DFT results

Task: estimate the HSE06 on r2SCAN geometries result for an O atom (bonded to 1 In, 2 Ga and 1 Zn; 3.85 Å from the defect) at an O vacancy (charge +2; the missing O was bonded to 1 In and 2 Ga; nearest metals In at 2.3 Å, Ga at 2.5 Å, Zn at 2.9 Å, Ga at 3.1 Å and Ga at 3.5 Å) in low-density amorphous InGaZnO$_{4}$ (5.53 g/cm³) (remark: such values missed their lab check; a learned potential made the glass).
Answer: quadrupole coupling C_Q of ¹⁷O 2.59 MHz